Calculated properties

Compound & Symmetry & System & Functional & Remark & Result \\
\hline
2H-CuAlO2 & P63/mmc & Sb substituting for Cu, 1 in 8 & HSE & - & theoretical electronic gap between occupied and empty levels 0.000 eV \\
cubic ScZrRuIr & F$\bar{4}$3m & (110) surface plane, 11.4 Å thick film & r²SCAN & - & near-Fermi-level density of states (DOS, window half-width ≈ 0.2 eV) 0.683 states/eV per atom \\
CaCu2Al2 & I4/mmm & (100) surface, 4.1 Å film & DFT-LDA & - & E$_{vac}$ − E$_F$ 3.26 eV \\
Mg2AgAlS4 & I-42m & (100) surface, 11.3 Å film & HSE & - & electron affinity χ 4.40 eV \\
monoclinic V$_2$Ti$_2$O$_7$ & C2/m & (010) surface plane, 12.8 Å thick film & HSE & doubtful & electron affinity χ 5.15 eV \\
hexagonal CsMo$_3$S$_3$ & P6$_3$/m & (0001) surface plane, 8.8 Å thick film & r2SCAN+rVV10 & - & IP 4.16 eV \\
hexagonal YNiSn & P$\bar{6}$2m & (10$\bar{1}$0) surface plane, 18.7 Å thick film & DFT-LDA & - & near-Fermi-level density of states (DOS, window half-width ≈ 0.2 eV) 0.584 states/eV per atom \\
tetragonal Pd$_6$NiAg & P4/mmm & - & r²SCAN & - & near-Fermi-level density of states (DOS, window half-width ≈ 0.4 eV) 1.045 states/eV per atom; spin polarisation of the electronic states near the Fermi level -40.61 %; largest local spin magnetic moment μ$_{spin}$ 1.056 μB \\
monoclinic ordered HfS$_{1.5}$Te$_{0.5}$ & C2/m & nanosheet, 2-layer stack & HISS+SOC & - & theoretical energy gap 0.71 eV \\
tetragonal BaZnAl$_3$ & I4mm & neutral Al$_{\mathrm{i}}$ center, pure-element reservoirs, 45-atom supercell & HSE & doubtful: it includes the strain energy of another functional's geometry & ΔE$_f$ 1.46 eV \\
monoclinic Sn$_2$Te$_5$ & C2/m & - & TM & - & theoretical minimum direct energy gap 0.725 eV \\
Bi4STe5 & P1 & Cd substituting for Bi (site 4 of 4), 1 in 12 & HSE06+D3(BJ) & - & theoretical largest gap near E$_F$ 0.877 eV; theoretical electronic gap between occupied and empty levels 0.000 eV \\